Simulation summary

1. the gas-phase ligand exchange ZnCl2 + SiH(CH3)3 → ZnHCl + SiCl(CH3)3: transition-state theory with Eckart tunneling on CCSD(T)//ωB97X-D3(BJ) (remark: not checked against measurements; its basis overbinds saddles with such heavy atoms, so the barrier is probably too low) log10 of the rate constant in cm³ molecule⁻¹ s⁻¹ (100 °C, high-pressure limit) -24.8, log10 of the rate constant in cm³ molecule⁻¹ s⁻¹ (200 °C, high-pressure limit) -22.4, log10 of the rate constant in cm³ molecule⁻¹ s⁻¹ (300 °C, high-pressure limit) -20.8, log10 of the rate constant in cm³ molecule⁻¹ s⁻¹ (400 °C, high-pressure limit) -19.7
2. gas-phase conversion of CuI to Cu(SiCl₃) via silylation by SiHCl₃ with release of HI: r²SCAN-D4//ωB97X-D3(BJ) (remark: not checked against measurements; the saddle lies below the separated products) activation enthalpy at 298 K (from separated reactants, singlet path) 16.8 kJ/mol
3. wurtzite AlN, Y at the Al position paired with a N self-interstitial, charge 0, spin 1/2, about Cs symmetry, nucleus: N with 4 Al at 1.88 to 1.91 Å, 2.79 Å from the atom with the most spin, mean of 2 alike: r²SCAN on HSE06 geometries quadrupole coupling eQVzz/h of ¹⁴N 0.41 MHz, net spin on the atom (in its Voronoi cell) 0.030 electrons
4. Ge(100)-(2×1), with one H on each dimer atom, after replacing 1.6 H per nm² by Cl, removal of one surface atom as GeCl(g), 1.28 nm² cell: HSE06//r²SCAN+rVV10 (remark: not checked against measurements; an upper bound) removal energy (at the easiest site found, with any ligands taken from the surface) 4.89 eV
5. defect complex of Sn_In and F near the interface of amorphous HfO₂ on amorphous In₂O₃, in the amorphous In₂O₃, 0.3 Å away from interface 1: HISS (remark: one site in one model; includes a wider rearrangement of the stack; involves a charge at which the stack's own anions bond to each other; its depth differs with its charge; the same calculation in HSE06 missed its lab check) transition level above valence band of amorphous In2O3 (+2/0) 1.51 eV
6. the transition state for diffusion of Cl into the Al/Ru-terminated RuAl(110) surface, 1.3 Cl atoms/nm², between its most stable site on the surface and that 2.15 to 4.3 Å deep: rev-vdW-DF2 (remark: the saddle leads to a state with a displaced host atom) largest displacement of a host atom 2.04 Å, strain energy of the host lattice 4.21 eV
7. fluorine solute at the Σ5 (210)[001] coincidence-site-lattice symmetric tilt boundary in bcc tungsten, one impurity atom per 0.90 nm²: r2SCAN (remark: not checked against measurements) free-surface segregation energy from a substitutional site in bulk W (negative if bound) (solute at its most stable site on either fracture surface) -7.31 eV
8. Rh (No. 225), brittle cleavage along a (111) sheet of Cr solutes occupying Rh lattice sites, chromium sheet concentration 4.0/nm², equivalent to 1 in every 4 primitive planar cells, neutral supercell, to be split at an interlayer distance of 2.19 Å, Cr in the still intact crystal: r2SCAN (remark: r2SCAN probably overstates the clean faces' magnetism) Bader charge of Cr 1.01 e, shortest Cr-Rh distance 2.675 Å, magnetic moment of Cr 2.60 μB, expansion normal to the sheet 0.02 Å
9. α-Al₂O₃, Ge at the Al position paired with Si at the Al position, most stable configuration of each charge state: r2SCAN (remark: not checked against measurements) lowest principal value of the elastic dipole (positive if it expands the crystal) (charge 0) 10.3 eV, middle principal value of the elastic dipole (positive if it expands the crystal) (charge 0) 15.6 eV, highest principal value of the elastic dipole (positive if it expands the crystal) (charge 0) 15.6 eV
10. IrH(CO)₄* → Ir(CO)₄* + H* on Ir(111) already carrying 5.8 × 10¹⁴ CO/cm², 1.03 nm² surface supercell: optB88-vdW//rev-vdW-DF2 (remark: the same calculation in rev-vdW-DF2 missed its lab check on clean surfaces' barriers; the layer rearranges into a higher form than its reference, and a lower one may exist; only an estimate, as no saddle converged; the clean surface's value is doubtful) energy of the transition state less that on the clean surface, both relative to the gas 0.99 eV
11. Si–N bond scission by N(CH₃)₄⁺/OH⁻ in water for the Si(NHSiH₃)₂(NH₂)-NHSiH₃ cluster model of silicon nitride, with 3 extra water molecules treated explicitly, 1 mol L⁻¹ preassembled etchant, via an associative pathway: LC-ωPBE-D3(BJ)/SMD//B3LYP-D4 (remark: this method missed its lab check; ωB97M-V's Si-N barriers are far below those from measured etch rates) Gibbs energy barrier at 25 °C (largest rise from the reactants or any minimum reached first) 47.5 kJ/mol, log10 of the Eyring rate per bond in s⁻¹ (25 °C, 1 mol/L of preassociated etchant) 4.5
12. the reaction AlH3(N(CH3)3)* → AlH2(N(CH3)3)* + H* on Al/Sc-terminated Al3Sc(111) precovered with 2.5 (MeCp) per nm², 2.03 nm² cell: r²SCAN+rVV10//rev-vdW-DF2 (remark: the same calculation in rev-vdW-DF2 missed its lab check on clean surfaces' barriers; the surface itself rearranges; may include a further rebuilding of the surface) energy of the transition state relative to the gas-phase reactant -0.70 eV